DFT results

Formula, Space group, Case, Method, Remark, Result, measured
rutile SnO₂, No. 136, -, DFT-LDA, -, hole conductivity effective mass (directional harmonic mean) 1.445 m0, -
O4 Si1 Sn1, No. 82, on the lattice of GeSiO4, RPBE, doubtful, hole conductivity effective mass (directional harmonic mean) 3.210 m0, -
Lu2 Na3 S6 Y1, No. 12, -, DFT-LDA, -, hole conductivity effective mass (directional harmonic mean) 0.480 m0; highest Gamma-point phonon wavenumber of the calculated cell 287.3 1/cm; energy relative to the composition-weighted average of NaYS₂ and NaLuS₂ in their R3̄m forms 0.962 meV per atom, -
GaBP2, P3m1, +1.2% biaxial strain in the (0001) plane, SCAN, -, hole conductivity effective mass (directional harmonic mean) 0.317 m0; strain-induced change in total energy 3.575 meV per atom; average in-plane stress (tensile positive) 3.027 GPa, -
defect chalcopyrite HgIn₂Te₄, -, -, DFT (PBEsol), -, hole conductivity effective mass (directional harmonic mean) 0.114 m0; shear modulus (VRH average) 14.32 GPa; E_Hill 36.38 GPa; elastic constant C11 37.48 GPa; elastic constant C12 19.31 GPa, -
antifluorite Rb₂S, -, "+2.25% uniaxial strain along [001], other dimensions held", rSCAN, doubtful, hole conductivity effective mass (directional harmonic mean) 2.784 m0, -
Al1 In1 N2, No. 160, -, DFT (PBEsol), -, hole conductivity effective mass (directional harmonic mean) 0.332 m0, -
wurtzite ZnO, -, +3.6% biaxial strain in the (0001) plane, GLLB-SC, -, hole conductivity effective mass (directional harmonic mean) 0.747 m0, "unstrained ZnO (wurtzite, P63mc): hole mass = 0.59 m_e"
zinc-blende ZnS, F-43m, "+2.4% biaxial strain in the (001) plane, other dimensions held", DFT-LDA, -, hole conductivity effective mass (directional harmonic mean) 0.326 m0; strain-induced change in total energy 12.06 meV per atom; average in-plane stress (tensile positive) 4.089 GPa, "unstrained ZnS (zincblende, F-43m): hole mass = 0.59 m_e (300 K)"
In1 N2 Sc1, No. 160, -, DFT-LDA, -, hole conductivity effective mass (directional harmonic mean) 0.923 m0, -
antifluorite Li₂Se, No. 225, -0.8% uniaxial strain along [001], DFT (PBEsol), -, "hole conductivity effective mass (directional harmonic mean) 0.557 m0; shear modulus (VRH average) 27.08 GPa; E_Hill 64.88 GPa; strain-induced change in total energy 0.220 meV per atom; σ (uniaxial, tension positive) -0.479 GPa", -
zinc-blende GaAs, F-43m, -, DFT (PBEsol), -, hole conductivity effective mass (directional harmonic mean) 0.066 m0; shear modulus (VRH average) 43.26 GPa; E_Hill 107.5 GPa; elastic constant C11 109.8 GPa; elastic constant C12 49.62 GPa, "hole mass = 0.5 m_e (298 K), shear modulus = 46.6 GPa, Young's modulus = 119 GPa (single crystal), C11 = 118.8 GPa (zinc blende), C12 = 53.8 GPa (zincblende, 300 K, recommended value)"